Computed values

Crystal  Symmetry  Theory  Calculated widest gap near the Fermi level [eV]  Calculated gap between filled and empty levels [eV]
AlInO$_{3}$  R32  PBE0@PBE  4.617  4.617